Q: What does r2SCAN give for the hafnium(IV) nitride (201) surface (Pnma) (remark: perhaps lowered by a distortion)?
A: The surface energy is 1.8 J/m2.

Task: estimate the r²SCAN+rVV10 result for the CuNbF8 (001) surface (P21).
Answer: semilocal electron affinity 8.36 eV and semilocal ionisation energy 10.32 eV

Task: estimate the r2SCAN result for Zr20Pd3Ge9 (P63/mcm).
Answer: volume 20 Å³/atom

Q: What does r²SCAN+U give for Ni2TiSi2O8 (Pc) (element: O)?
A: The energy of a vacancy of O in a face is 4.59 eV.

Q: What does r2SCAN give for a neutral N vacancy in orthorhombic MgSiN2 (Pna21) (N-rich)?
A: The formation energy is 5.8 eV.

Task: estimate the r²SCAN+rVV10 result for CdAl6As4Se4 (F-43m).
Answer: formation energy -0.7 eV/atom

Task: estimate the r²SCANh result for Mg16ReSb7N24 (Pm).
Answer: volume 13 Å³/atom

Task: estimate the r2SCAN result for Hf4TlGaPbN2 (Pmn21).
Answer: magnetic moment 0.0 μB/atom